First-principles data

compound & space group & theory & L* value & CIELAB a* & CIELAB b* & chroma (C*ab) \\
\hline
AgBiTe2 & R-3m & r2SCAN+rVV10 & 89 & -1 & -2 & 2 \\
Ca2Ni3Ga & P63/mmc, #194 & DFT (r2SCAN) & 79 & 6 & 4 & 7 \\
CaZn11Al & C2/m, #12 & DFT (r2SCAN) & 89 & -1 & 0.00 & 1 \\
La2Ir5Zn5 & Pmmm, #47 & DFT (r2SCAN) & 81 & 2 & 8 & 8 \\